{"compound": "Pb4Hf3TiO12 (lead hafnium titanium oxide)", "space_group": "#8", "method": "DFT-r2SCAN", "volume [Å³ per atom]": 14.0}
{"compound": "Cs2CdSn", "space_group": "Cmcm", "method": "r2SCAN+rVV10", "bulk modulus [GPa]": 13}